Calculated properties

[r²SCAN+rVV10] unsupported ultrathin film of rutile-phase GeO2 (P42/mnm) consisting of 6 cation planes parallel to (100), 2×2 slab, coverage of 3 HF per 51 Å² on each face (remark: not checked against measurements; sensitive to the arrangement of H): ECN of cation layer 1 from the higher-vacuum-level face = 5.6, ECN of cation layer 2 from the higher-vacuum-level face = 6.0, ECN of cation layer 3 from the higher-vacuum-level face = 6.0, ECN of cation layer 4 from the higher-vacuum-level face = 6.0, ECN of cation layer 5 from the higher-vacuum-level face = 6.0, ECN of cation layer 6 from the higher-vacuum-level face = 5.6